Simulation summary

In<sub>2</sub>GeSiO<sub>7</sub> [Cm], N substitutional on O (site 1 of 5), 1 out of 21; WC (remark: doubtful); calculated width of the largest electronic gap close to E<sub>F</sub>: 1.028 eV
(110)-oriented ordered Sr<sub>0.5</sub>Ca<sub>0.5</sub> surface [P4/mmm], 17.3 Å thick layer; GGA-PBEsol; calculated band gap: 0.0 eV
ZrTiSe4 [P2/m], sheet, 3 layers; r2SCAN meta-GGA (remark: doubtful); electron work function: 5.4 eV
Mo4S5Se3 [P3m1], neutral S vacancy (site 1 of 5), 36-atom cell; rev-vdW-DF2; calculated E<sub>gap</sub> (HOMO-LUMO): 0.021 eV